| formula | symmetry | case | theory | remark | result |
|---|---|---|---|---|---|
| BiFeV | F-43m, #216 | - | AM05 | - | harmonic mean of the directional hole effective masses 1.069 m_e; Hill-averaged shear modulus GH 29.94 GPa; isotropic Young's modulus in the Voigt–Reuss–Hill (VRH) scheme 84.46 GPa; elastic stiffness c11 269.5 GPa; elastic stiffness c12 101.1 GPa |
| NbTaC₂ | P-6m2, #187 | - | DFT (PBEsol) | - | cell volume per atom 11 A^3/atom |
| germanium selenide | - | nanosheet, +6% uniaxial strain along a shortest lattice vector | DFT (PBEsol) | doubtful: the k-points may have missed a band edge, or a crossing of bands | ionization potential (IP) 4.4 eV |
| gamma′-Fe4C | Pm-3m | no spin | r2SCAN meta-GGA | - | near-Fermi-level density of states (DOS, window half-width ≈ 0.4 eV) 2.027 states/eV per atom |
| HgGeTe₂ | - | nanosheet, +1.2% biaxial strain in its plane | HSE06 hybrid DFT | - | theoretical VBM–CBM gap 0.4 eV |
| CaMgCl₄ | - | nanosheet | PBE+D3(BJ) | doubtful; without LO-TO splitting | highest Γ-point phonon frequency 385 cm-1 |
| WGeSiO6 | P2 | - | rev-vdW-DF2 | - | theoretical minimum direct band gap 2.819 eV |
| TiZrMg₂O₆ | Fm-3m, #225 | - | MACE-MPA-0 (machine-learned potential) | - | enthalpy of formation -2.6 eV per atom |
| CdI2-type hafnium diselenide | - | - | r²SCAN+rVV10 | - | cell volume per atom 25 A^3/atom |
| Al₃P₂As | P-3m1, #164 | +1% biaxial strain in the (0001) plane | r2SCAN meta-GGA | - | near-Fermi-level density of states (DOS, window half-width ≈ 0.2 eV) 0.275 states/eV per atom; strain-induced change in total energy 2.112 meV/atom; mean in-plane stress (negative in compression) 1.977 GPa |
| GaY₃N₄ | R-3m, #166 | - | WC | - | cell volume per atom 13 A^3/atom |
| Ti3Mo3C4Si2 | P3m1 | -0.8% biaxial strain in the (0001) plane | TPSS | - | near-Fermi-level density of states (DOS, window half-width ≈ 0.4 eV) 0.488 states/eV per atom |